Computed values

According to GGA-PBEsol, IrCuAl₄ (R3̄m, #166) has a density of electronic states g(E) within roughly 0.2 eV on either side of the Fermi level of 0.334 states/eV per atom, a VRH shear modulus G of 47.35 GPa, a Young's modulus E in the Hill approximation of 125.3 GPa, a second-order elastic constant C11 of 176.5 GPa, a second-order elastic constant C12 of 82.45 GPa and a second-order elastic constant C13 of 88.19 GPa.
According to GGA-PBEsol, MgAgZn2 (I-4m2) has a density of electronic states g(E) within roughly 0.2 eV on either side of the Fermi level of 0.245 states/eV per atom, a ⟨vF⟩ of 10.61 10⁵ m/s, a VRH shear modulus G of 19.68 GPa, a Young's modulus E in the Hill approximation of 54.53 GPa, a second-order elastic constant C11 of 98.79 GPa and a second-order elastic constant C12 of 65.04 GPa.
At the r²SCAN level, ordered Pd₄Te₀.₅S₀.₅ (P4̄, #81) ((001) plane strained biaxially by -1.6%) shows a density of electronic states g(E) within roughly 0.2 eV on either side of the Fermi level of 0.453 states/eV per atom, a total energy per atom referenced to zero strain of 3.162 meV/atom and an average in-plane stress (tensile positive) of -1.899 GPa.
According to vdW-DF3-opt1, Pd₂AuZn₃ (P4/mmm, #123) ((001) plane strained biaxially by +0.5%) has a density of electronic states g(E) within roughly 0.2 eV on either side of the Fermi level of 0.288 states/eV per atom, a total energy per atom referenced to zero strain of 0.306 meV/atom and an average in-plane stress (tensile positive) of 0.351 GPa.
At the r2SCAN-L level, WNi₂ (Immm, #71) shows a density of electronic states g(E) within roughly 0.2 eV on either side of the Fermi level of 0.608 states/eV per atom and a ⟨vF⟩ of 4.101 10⁵ m/s.
At the GGA-PBEsol level, Ba2SbO6 (Fm-3m) (remark: doubtful: a missing or small moment may come from starting with too little spin, or none) shows a density of electronic states g(E) within roughly 0.2 eV on either side of the Fermi level of 1.421 states/eV per atom.
According to LAK, HfFeGa₅ (P4/mmm, #123) (-3.6% [100] uniaxial strain) has a density of electronic states g(E) within roughly 0.2 eV on either side of the Fermi level of 0.296 states/eV per atom.
At the LDA level, Ba₂Fe₂Rh₂SbAs₃ (C2, #5) shows a density of electronic states g(E) within roughly 0.2 eV on either side of the Fermi level of 0.604 states/eV per atom.
At the r2SCAN+rVV10 level, ScCuPtSn (F4̄3m, #216) shows a density of electronic states g(E) within roughly 0.2 eV on either side of the Fermi level of 0.323 states/eV per atom and a ⟨vF⟩ of 5.329 10⁵ m/s.
At the mBEEF level, FeCoNi (I4mm, #107) shows a density of electronic states g(E) within roughly 0.2 eV on either side of the Fermi level of 0.820 states/eV per atom, a ⟨vF⟩ of 3.512 10⁵ m/s, a spin polarisation near the Fermi level of -63.65 % and a largest atomic spin magnetic moment of 2.832 μ_B.
According to r²SCAN, europium disilicide (P6/mmm, #191) (remark: not the ground state) has a density of electronic states g(E) within roughly 0.2 eV on either side of the Fermi level of 0.534 states/eV per atom, a ⟨vF⟩ of 4.183 10⁵ m/s, a spin polarisation near the Fermi level of 2.35 % and a largest atomic spin magnetic moment of 6.417 μ_B.
At the HSE level, CrAl (Pm3̄m, #221) (remark: not the ground state) shows a density of electronic states g(E) within roughly 0.2 eV on either side of the Fermi level of 0.257 states/eV per atom, a spin polarisation near the Fermi level of -21.78 % and a largest atomic spin magnetic moment of 3.069 μ_B.
According to MS2, NbMo₅Ir₂ (P4̄m2, #115) has a density of electronic states g(E) within roughly 0.2 eV on either side of the Fermi level of 1.110 states/eV per atom.
According to HSE, Hf4InAl (P-6m2) (on the lattice of Sc4InAl) has a density of electronic states g(E) within roughly 0.2 eV on either side of the Fermi level of 0.710 states/eV per atom.
At the GFN1-xTB (tight binding) level, WSi₃C₄ (Amm2, #38) shows a density of electronic states g(E) within roughly 0.2 eV on either side of the Fermi level of 0.151 states/eV per atom, a VRH shear modulus G of 93.35 GPa, a Young's modulus E in the Hill approximation of 240.8 GPa, a polycrystalline Poisson's ratio ν (Hill average) of 0.290, a longitudinal sound speed in the polycrystalline material of 7.579 km s⁻¹ and an aggregate shear-wave velocity VS of 4.123 km s⁻¹.
At the r2SCAN+SOC level, CaPd₂Ge₂ (I4/mmm, #139) shows a density of electronic states g(E) within roughly 0.2 eV on either side of the Fermi level of 0.499 states/eV per atom.
According to AM05, ordered W₀.₂₅Mo₀.₇₅C (Pmm2, #25) has a density of electronic states g(E) within roughly 0.2 eV on either side of the Fermi level of 0.201 states/eV per atom.
According to GFN1-xTB (tight binding), SnGe₂C₅ (R3m, #160) has a density of electronic states g(E) within roughly 0.2 eV on either side of the Fermi level of 0.069 states/eV per atom, a second-order elastic constant C11 of 100.9 GPa, a second-order elastic constant C12 of 335.2 GPa, a second-order elastic constant C13 of 89.34 GPa, a second-order elastic constant C33 of 412.6 GPa and a second-order elastic constant C44 of 72.68 GPa.
At the PBEsol+D3(BJ) level, SrMgZnGa₂ (I4̄m2, #119) shows a density of electronic states g(E) within roughly 0.2 eV on either side of the Fermi level of 0.394 states/eV per atom.
At the r2SCAN+SOC level, tetragonal TaNi₃ ((001) plane strained biaxially by -2.4%) shows a density of electronic states g(E) within roughly 0.2 eV on either side of the Fermi level of 0.371 states/eV per atom, a ⟨vF⟩ of 4.473 10⁵ m/s, a total energy per atom referenced to zero strain of 17.47 meV/atom and an average in-plane stress (tensile positive) of -9.992 GPa.
According to LDA, Ti₂CoAl₃ (P4/mmm, #123) has a density of electronic states g(E) within roughly 0.2 eV on either side of the Fermi level of 0.788 states/eV per atom.
According to SCAN, Zr₃Rh₂AuAl₃ (P6̄2m, #189) (remark: doubtful: the average over energy may be far from the value at the Fermi level itself, and can even change the other way) has a density of electronic states g(E) within roughly 0.2 eV on either side of the Fermi level of 0.392 states/eV per atom.
According to LDA, IrNiCu (P3m1) (on the lattice of CoNiCu) has a density of electronic states g(E) within roughly 0.2 eV on either side of the Fermi level of 1.275 states/eV per atom, a ⟨vF⟩ of 2.677 10⁵ m/s and a largest atomic spin magnetic moment of 0.000 μ_B.
At the GW (G0W0@PBEsol) level, RuAg (Pm3̄m, #221) shows a density of electronic states g(E) within roughly 0.2 eV on either side of the Fermi level of 1.407 states/eV per atom and a ⟨vF⟩ of 3.630 10⁵ m/s.